[r2SCAN+rVV10] ordered Sn0.75Ge0.25Se2 (P2/m, monoclinic): hole eff. mass (directional harmonic avg.) = 0.633 m_0
[PBE] LiBiBr4, freestanding sheet, +1% biaxial strain in its plane: hole eff. mass (directional harmonic avg.) = 1.196 m_0, E_strain = 0.607 meV atom⁻¹, average in-plane stress σ2D (+ tensile, − compressive) = 0.208 N/m
[PW91] α-Si3N4 (P31c): hole eff. mass (directional harmonic avg.) = 1.394 m_0
[GLLB-SC] ordered Hf0.5Zr0.5S2 (P-3m1, trigonal), -2.4% uniaxial strain along [1-100]: hole eff. mass (directional harmonic avg.) = 0.663 m_0